amorphous InGaZnO₄ with a low mass density of 4.75 g cm⁻³, In atom (neighbours O at 2.03, 2.10, 2.15 and 2.23 Å; H at 1.83 Å; nearest metal Ga at 2.96 Å; 1.83 Å from the defect) at an O vacancy holding one H (charge +1; as H on metal; the missing O was bonded to 3 In; nearest metals In at 1.9 Å, In at 2.1 Å, In at 2.1 Å, Zn at 3.2 Å and Zn at 3.4 Å)
functional: DFT (r2SCAN)
remark: such values missed their lab check, which had only other elements; a learned potential made the glass
¹¹⁵In quadrupole coupling C_Q (eQV_zz/h): 213 MHz
η (EFG): 0.78